pristine (100) facet of TiN, one impact of a neutral 25 eV F atom, incident along the normal, aimed at a point 0.1 Å from the highest Ti atom, on a line that passes 0.10 Å from Ti 0.2 Å below the top and 0.10 Å from N 2.2 Å below the top, slab at 0 K, at the moment of the greatest force on the projectile / r2SCAN meta-GGA (remark: not checked against measurements; one trajectory, not a mean) / E_pot relative to the resting slab plus the isolated projectile: 19.25 eV
gas-phase reaction Ti(CH3O)2Cl2 + CH3OH → Ti(CH3O)3Cl + HCl / ωB97X-D3(BJ) / R_Ti–Cl (reacting bond in reactant 1): 2.21 Å / MBO(Ti–Cl) for the reacting bond in the first reactant: 1.03 / Hirshfeld charge of Ti in the first reactant: 0.55 e / H–O bond length (reacting bond, second reactant): 0.96 Å / H–O Mayer bond order in the second reactant (reacting bond): 0.98
cation–anion codoped Pca2₁ Hf0.5Zr0.5O2 (Sc on 6.25% of cation sites, Cl on 3.12% of anion sites), zero external stress, single Hf15Zr15Sc2O62Cl2 SQS cell, concerted ferroelectric switching by O migration across the cation layers via Pbcm / GGA-PBEsol (remark: not checked against measurements) / energy barrier to polarisation reversal, ΔE_b: 126.4 meV per formula unit / E_reversed − E_initial (dopants fixed in place): 2.4 meV per formula unit / P_sp (half the switching charge along c): 62.9 μC/cm²
reaction IrCp(CO)2* → IrCp(CO)* + CO* on Ir(100) / harmonic transition-state theory on RPBE//rev-vdW-DF2 (remark: it probably has a faster way to split; no saddle, as the path falls straight to the products) / log10 of the reaction probability per gas-surface collision at 300 °C: 0.0
diamond cubic Si, nearest-neighbor Na_i–Au_Si pair, charge -1, spin 1/2, about C1 symmetry, nucleus: Si with 3 Si at 2.34 to 2.42 Å, 1 Au at 2.50 Å and 1 Na at 2.77 Å, with the most spin / HSE06 hybrid DFT / ∫(ρ↑ − ρ↓) dV over the atom's Voronoi cell: 0.272 electrons / s-projected spin magnetization within the atom's PAW sphere: 0.024 electrons / local p-channel spin population (PAW-sphere projection): 0.102 electrons
heavily doped GaP (F-43m) with 3.12% substitution of Ga by Be ([Be] = 7.7×10²⁰ cm⁻³), periodically repeated neutral dopants, lattice constants fixed at the undoped r2SCAN values, no SOC / r2SCAN meta-GGA (remark: not checked against measurements) / doping-induced valence band edge shift (aligned at the host cores): 0.054 eV / unfolded weight at the valence band edge E_v: 99 % / Be contribution to the valence band maximum: 0.6 % / conduction-band shift ΔE_c relative to the undoped crystal, aligned at the host cores: 0.056 eV / CBM spectral weight: 99 % / projection of the CBM state onto Be: 0.5 %
amorphous SiO2 with 1.4 free OH per nm², one impact of a neutral 25 eV Ne atom, incident along the normal, aimed at a point 0.1 Å from the highest Si atom, on a line that passes 1.28 Å from O at the top and 1.96 Å from H 0.1 Å above the top, slab at 0 K / r²SCAN molecular dynamics (remark: the total energy wasn't well conserved; one trajectory, not a mean; a learned potential made the glass) / E_kin of the remaining atoms at the final time step (276 fs): 8.17 eV / change in potential energy ΔU at the end of the trajectory, t = 276 fs: 5.58 eV / dissipated energy E_diss from damping that mimics the surrounding solid (end of run, 276 fs): 4.21 eV
reaction Ta(NH3)(Cp)* → Ta(NH3)* + (Cp)* on N-terminated ε-TaN(10-11) / optB88-vdW//rev-vdW-DF2 (remark: this method puts whole depositions too far uphill) / energy change of the surface reaction, each species adsorbed on its own: 0.66 eV
ALD surface step MoCl5* + B* → MoCl4* + BCl* on Mo(321) with 16.2 nm⁻² of preadsorbed B, 1.11 nm² of surface per periodic cell / rev-vdW-DF2 (remark: the search may have missed a lower arrangement of the layer) / length of the breaking Mo-Cl bond in the transition state: 2.95 Å / d(Cl–B) at the transition state for the incipient bond: 2.33 Å / modulus of the imaginary harmonic frequency of the transition structure on a rigid slab: 129 cm^-1 / net Bader charge on the adsorbate in the activated complex: -1.15 e / zero-point energy contribution to the forward activation barrier: -0.04 eV
the aqueous cleavage of the Si-O bond of Si(NH2)2(OH)-OSiH3 (a cluster model of silicon oxynitride) by HO2⁻ (keeping its O-O bond), 3 further explicit waters, etchant at 1 mol/L, associative path / ωB97M-V/SMD//B3LYP-D4 (remark: this method missed its lab check) / G_rel of the 3rd intermediate (adduct, T = 25 °C, zero at isolated reactants): 11.4 kJ/mol / TS4 Gibbs energy ΔG referenced to the separate reactants at 25 °C (Si–O bond rupture): 48.3 kJ/mol / G(product complex) − G(separated reactants) at 25 °C: 10.0 kJ/mol
Br-covered Ru(10-10) at a coverage of 6.5 Br atoms/nm², starting from the clean surface, reaction HBr(g) → Br(surface) + 1/2 H2(g), simulation cell with a 0.92 nm² cross-section parallel to the surface / rev-vdW-DF2//r²SCAN+rVV10 (remark: r2SCAN+rVV10 missed its lab check; r2SCAN+rVV10's magnetism here may be an artefact) / average reaction energy from zero to this coverage: -1.87 eV
HfS2 (P-3m1) with P on 5.56% of the S sites (1.7×10²¹ cm⁻³), layered crystal in bulk form, neutral dopant superlattice, r2SCAN+rVV10 cell parameters of the undoped host, SOC excluded / LAK on r²SCAN+rVV10 geometries (remark: not checked against measurements) / total moment μ_tot per dopant: 0.70 Bohr magnetons / μ(P): 0.22 Bohr magnetons / magnetic moment on the atoms neighboring P: 0.02 Bohr magnetons
O vacancy in the interfacial region between Al2O3 and the In-terminated InP(001) substrate, 0.1 Å into the amorphous Al2O3 from interface 1, the upper cation-terminated (001) face of InP against Al2O3, total charge 0, reaction: the O vacancy + H2 → 2 H on its cations / HISS + transition-state theory with a kT/h prefactor (remark: one path at one site in one model; the products have a lower arrangement; not checked against measurements) / decadic logarithm of the ZPVE-corrected rate constant of the reverse reaction in s⁻¹ at 125 °C: -2.4 / decadic logarithm of the ZPVE-corrected rate constant of the reverse reaction in s⁻¹ at 400 °C: 4.1
[Pt(SO4)(OH)(H2O)2]- in aqueous media, square planar, singlet, ligand bound by 1 sulfuryl O; ligand, in any protonation state: sulfate / B3LYP-D4/C-PCM with no outer waters / distance from the most positive H to its bonded O atom: 0.974 Å / zero-point vibrational energy (ZPVE): 214.4 kJ/mol / co-ordination number of the platinum centre: 4
polar orthorhombic (Pca21) Hf0.5Zr0.5O2 with Zn on 3.12% of the cation sites and compensating vacancies on 1.56% of the O sites, (111)-oriented film at +2% biaxial strain, single Zr16Hf15ZnO63 special quasirandom structure / r²SCAN+rVV10 (remark: not checked against measurements) / lattice parameter a: 5.297 Å / lattice constant b: 5.082 Å / lattice parameter c: 5.104 Å
bare rutile TiO2(110), ordered monolayer of the phosphonic acid C10H6F17O3P (R-PO(OH)2 → RPO3H* + H*, R = 1H,1H,2H,2H-perfluorodecyl, H* on a surface anion), 3.49 molecules per nm², 2 per cell / r²SCAN+rVV10 on rev-vdW-DF2 geometries (remark: not checked against measurements; sensitive to the slab's thickness) / SAM formation energy per molecule vs the unfunctionalized surface and gas-phase precursor (negative if exothermic): -3.13 eV